Simulation summary

r²SCAN predicts that a (1 0 0) slab of stishovite (silicon dioxide) (10.6 Å thick film) has a valence band maximum below the vacuum level of 9.01 eV. In the lab, SiO2 (amorphous) shows an ionisation energy of 9.4 eV.
PBE+D3 gives a (0 0 1) slab of Ruddlesden-Popper barium orthoplumbate (13.3 Å thick film) a valence band maximum below the vacuum level of 4.05 eV.
PBEsol+D3 predicts that a two-dimensional crystal of bismuth(III) telluride (Bi$_{2}$Te$_{3}$) [R$\bar{3}$m, rhombohedral] (1-layer slab) has a valence band maximum below the vacuum level of 5.39 eV. Experiment gives Bi2Te3 (R-3m) an ionisation energy of 5.3 eV (photoemission threshold).
HSE06@PBE gives a (1 1 0) slab of thortveitite-type indium disilicate (10.5 Å thick film) a valence band maximum below the vacuum level of 8.65 eV.
GGA-PBE predicts that a (0 0 1) slab of cubic scandium mononitride (11.2 Å thick film) has a valence band maximum below the vacuum level of 3.55 eV.
GGA-PBEsol predicts that a (1 0 0) slab of HgZn$_{2}$Se$_{3}$ [Imm2, orthorhombic] (6.1 Å thick film) has a valence band maximum below the vacuum level of 5.57 eV.
GGA-PBE gives a (11$\bar{2}$0) slab of B$_{2}$NP [R3m, rhombohedral] (5.8 Å thick film) a valence band maximum below the vacuum level of 5.37 eV.
GGA-PBE gives a (11$\bar{2}$0) slab of CuInSSe [P3m1, trigonal] (8.0 Å thick film) a valence band maximum below the vacuum level of 4.91 eV.
HSE06@PBE gives a (11$\bar{2}$0) slab of GaBAs$_{2}$ [R3m, rhombohedral] (3.7 Å thick film) a valence band maximum below the vacuum level of 5.83 eV.
r²SCANh gives a (11$\bar{2}$0) slab of 3R-copper indium oxide (8.3 Å thick film) a valence band maximum below the vacuum level of 4.90 eV.
r²SCAN+D4 gives the (110) surface of KI [Pm-3m] (6.1 Å film) a valence band maximum below the vacuum level of 5.37 eV. In experiments on KI (Fm-3m), the ionisation energy is 7 eV (approximate intrinsic photoelectric threshold, photoemission threshold).
PBE+D3(BJ) gives a two-dimensional crystal of PtPdS$_{4}$ [P2/m, monoclinic] (1-layer slab) a valence band maximum below the vacuum level of 6.33 eV.